According to DFT (r2SCAN), Mn₂ZrGe₂ (I4/mmm) has a ρ_calc of 7.35 g/cm3, an atomisation energy per atom of 4.40 eV per atom and a DOS(EF) of 0.475 per eV per atom. According to DFT (r2SCAN), V₄MgO₅ (C2/m) has a ρ_calc of 5.27 g/cm3 and an atomisation energy per atom of 5.82 eV per atom.